First-principles data

Within r²SCAN, RhIrGa2 [P4/mmm, no. 123] is found to have a density of states at the Fermi energy of 0.34 per eV per atom.

LiCm2HO3 [Immm, no. 71] was studied in r²SCAN, where its abs(m_s) on Cm (SOC) equals 6.19 μB.